Computed values

Ca2In2SbAs [Pm]; DFT-PBEsol (remark: doubtful: the cell and its end members may not have kept one structure); energy of mixing from CaInSb and CaInAs in the R3m structure: 9.434 meV/atom